Simulation summary

Formula & Space group & Theory & Remark & Calculated DD-RSH-CAM minimum direct gap minus fundamental gap [eV] \\
\hline
Li3VS4 & P-43m & DD-RSH-CAM & - & 0.29 \\
Ca3Ti2O7 & I4/mmm & DD-RSH-CAM & - & 0.51 \\
K2WO4 & C2/m & DD-RSH-CAM with spin-orbit coupling & - & 0.22 \\
Zr(SO$_{4}$)$_{2}$ (zirconium sulphate) & Pnma & DD-RSH-CAM with spin-orbit coupling & - & 0.00 \\
CuCd$_{2}$InS$_{4}$ & I$\bar{4}$2m & DD-RSH-CAM with spin-orbit coupling & - & 0.00 \\
LiCaAs & Pnma & DD-RSH-CAM with spin-orbit coupling & - & 0.00 \\
SrAu$_{2}$SiSe$_{4}$ & C222$_{1}$ & DD-RSH-CAM with spin-orbit coupling & - & 0.36 \\
ZnIn$_{2}$SnP$_{4}$ & I$\bar{4}$2m & DD-RSH-CAM with spin-orbit coupling & - & 0.00 \\
TlSbF6 & R-3 & DD-RSH-CAM with spin-orbit coupling & - & 0.25 \\
Sr$_{3}$Sc$_{2}$Ge$_{3}$O$_{12}$ garnet & - & DD-RSH-CAM with spin-orbit coupling & - & 0.00 \\
cubic perovskite strontium metasilicate & - & DD-RSH-CAM with spin-orbit coupling & - & 0.61 \\
RbLaSi(CN2)4 & I-4 & DD-RSH-CAM with spin-orbit coupling & - & 0.15 \\
Ag2CdGeSeS3 & Cm & DD-RSH-CAM with spin-orbit coupling & - & 0.00 \\
Nd$_{3}$Ga$_{3}$Al$_{2}$SnO$_{14}$ & P321 & DD-RSH-CAM & 4f levels left out & 0.09 \\
Mg$_{4}$ZnO$_{5}$ & I4/m & DD-RSH-CAM with spin-orbit coupling & - & 0.29 \\
CuInAl$_{4}$S$_{8}$ & F$\bar{4}$3m & DD-RSH-CAM with spin-orbit coupling & - & 0.00 \\
Cd2GeTe4 & I-4 & DD-RSH-CAM with spin-orbit coupling & - & 0.00 \\
Mg$_{2}$GaSbN$_{4}$ & Pc & DD-RSH-CAM with spin-orbit coupling & - & 0.00 \\
defect zinc-blende Si$_{3}$P$_{4}$ & - & DD-RSH-CAM & - & 0.11 \\
BaZnGeSe$_{4}$ & Ama2 & DD-RSH-CAM with spin-orbit coupling & - & 0.23 \\
Bi$_{2}$Se$_{2}$S & Pnma & DD-RSH-CAM with spin-orbit coupling & - & 0.04 \\
BaAu$_{2}$SiSe$_{4}$ & I222 & DD-RSH-CAM with spin-orbit coupling & - & 0.13 \\
Ga$_{2}$TeSe & P$\bar{6}$m2 & DD-RSH-CAM with spin-orbit coupling & - & 0.00 \\
Cd4TeS3 & I-42m & DD-RSH-CAM with spin-orbit coupling & - & 0.00 \\
Cu$_{2}$GaAlSe$_{4}$ & I$\bar{4}$ & DD-RSH-CAM with spin-orbit coupling & - & 0.00 \\
Os$_{2}$Ge$_{3}$ & P$\bar{4}$c2 & DD-RSH-CAM with spin-orbit coupling & - & 0.00 \\
Sr2Al2SiO7 & Cmm2 & DD-RSH-CAM with spin-orbit coupling & - & 0.15 \\
Ca$_{2}$PbSi$_{3}$O$_{9}$ & P$\bar{1}$ & DD-RSH-CAM with spin-orbit coupling & - & 0.01 \\
CdZn2S3 & Cc & DD-RSH-CAM with spin-orbit coupling & - & 0.00 \\
ZnAlON & Pmn2$_{1}$ & DD-RSH-CAM with spin-orbit coupling & - & 0.00 \\
LiSrAs & Pnma & DD-RSH-CAM with spin-orbit coupling & - & 0.00 \\
BiAlTeO$_{6}$ & P$\bar{3}$1c & DD-RSH-CAM with spin-orbit coupling & - & 0.24 \\